Computed values

When V_O near the SiO$_2$/4H-SiC interface, polar (0001) and (000-1) faces (5.2 Å into the amorphous SiO2 from interface 1, the Si face, (0001), of 4H-SiC against SiO2, total charge 0, reaction: Si-Si + H2 → Si-H + H-Si) is calculated with RPBE + transition-state theory with a kT/h prefactor (remark: one path at one site in one model; not checked against measurements), the log10(k$_{forward}$ [s⁻¹]), ZPE included, at 125 °C is -15.9, the log10(k$_{forward}$ [s⁻¹]), ZPE included, at 400 °C is -3.9, the log10 of the backward rate constant in s⁻¹, including ZPE correction, at 125 °C is -22.7 and the log10 of the backward rate constant in s⁻¹, including ZPE correction, at 400 °C is -7.9.